Simulation summary

Within r2SCAN+rVV10 with HSE06 band edges, hexagonal MoTe2 (0001) with a rhombohedral RbTbS2 (10-11) overlayer, coincidence cell 2 (remark: 4f levels left out) is found to have a valence band lineup (RbTbS2 measured from MoTe2) of -0.560 eV and a conduction band lineup (RbTbS2 measured from MoTe2) of 1.36 eV. Within r2SCAN+rVV10 with HSE06 band edges, GeS on MoSi2N4 (remark: this method failed a lab check: barrier for holes) is found to have a valence band lineup (MoSi2N4 measured from GeS) of -0.489 eV. Cmcm Gd3NbO7(100) on F-43m InAs(110) was studied in r2SCAN+rVV10, where its W_sep equals 1.03 J/m² and its shortest interatomic distance across the interface equals 2.06 Å. the junction between GaAs and Al0.8125Ga0.1875As0.8125P0.1875, (001) orientation, at the in-plane lattice constant of GaAs was studied in HSE06 + spin-orbit coupling, where its conduction band lineup (Al0.8125Ga0.1875As0.8125P0.1875 measured from GaAs) equals 0.105 eV, its valence band lineup (GaAs measured from Al0.8125Ga0.1875As0.8125P0.1875) equals 0.538 eV, its calculated band gap of GaAs equals 1.30 eV and its calculated band gap of Al0.8125Ga0.1875As0.8125P0.1875 equals 1.95 eV. Within r2SCAN+rVV10, Au(001) on S-ended Ti2SC(0001) (211 MAX structure) is found to have a W_sep of 1.44 J/m², a work of adhesion (capped at twice the metal surface energy) of 1.44 J/m², a Young–Dupré contact angle of 88.0 ° and an interlayer distance at the interface of 2.42 Å. Within r2SCAN+rVV10 with HSE06 band edges, P212121 BaSiO3(001) on P21/m HfSe3(001) is found to have a valence band lineup (BaSiO3 measured from HfSe3) of -1.02 eV and a conduction band lineup (BaSiO3 measured from HfSe3) of 4.61 eV. the tetragonal Ta3B2 (100)/orthorhombic SrCO3 (001) interface was studied in r2SCAN+rVV10, where its shortest interatomic distance across the interface equals 2.20 Å and its dipole potential step across the interface equals 3.34 eV. tetragonal InPS4 (100) with an orthorhombic AlTaO4 (001) overlayer was studied in r2SCAN+rVV10 with HSE06 band edges, where its valence band lineup (AlTaO4 measured from InPS4) equals -1.60 eV and its conduction band lineup (AlTaO4 measured from InPS4) equals -0.0870 eV. the cubic CrN (100)/orthorhombic PtGeSe (100) interface, coincidence cell 3 was studied in r2SCAN+rVV10, where its W_sep equals 1.48 J/m², its shortest interatomic distance across the interface equals 1.96 Å and its dipole potential step across the interface equals -0.902 eV. Within r2SCAN+rVV10 with HSE06 band edges, cubic PbS (100) with a tetragonal Ba2SnO4 (001) overlayer is found to have a valence band lineup (Ba2SnO4 measured from PbS) of -2.57 eV and a conduction band lineup (Ba2SnO4 measured from PbS) of 1.41 eV. Within r2SCAN+rVV10 with HSE06 band edges, monolayer SnSe2 on HfSiS (remark: this method failed a lab check: a barrier's change between two contacts, against spectra) is found to have an n-type barrier height of 0.206 eV and a p-type barrier height of 1.23 eV. Within r2SCAN+rVV10, the CaF2-type NiSi2 (111)/monoclinic NbAs2 (001) interface, coincidence cell 3 is found to have a shortest interatomic distance across the interface of 2.44 Å and a work function difference (NiSi2 minus NbAs2) of 0.715 eV. the cubic Si (100)/tetragonal MnO2 (100) interface was studied in r2SCAN+rVV10, where its W_sep equals 3.30 J/m², its shortest interatomic distance across the interface equals 1.64 Å and its dipole potential step across the interface equals -1.83 eV. Sr (111) deposited on Ta-terminated Ta2N (10−11) was studied in r2SCAN+rVV10, where its W_sep equals 2.34 J/m², its work of adhesion (capped at twice the metal surface energy) equals 0.859 J/m², its Young–Dupré contact angle equals 0 ° and its interlayer distance at the interface equals 2.00 Å. Within r2SCAN+rVV10, the cubic SiGe (110)/cubic CaS (100) interface is found to have a W_sep of 0.472 J/m², a shortest interatomic distance across the interface of 2.29 Å and a dipole potential step across the interface of 2.17 eV. monoclinic Nb2O5 (100) with a tetragonal ZnF2 (101) overlayer was studied in r2SCAN+rVV10 with HSE06 band edges, where its valence band lineup (ZnF2 measured from Nb2O5) equals -0.998 eV and its conduction band lineup (ZnF2 measured from Nb2O5) equals 1.05 eV.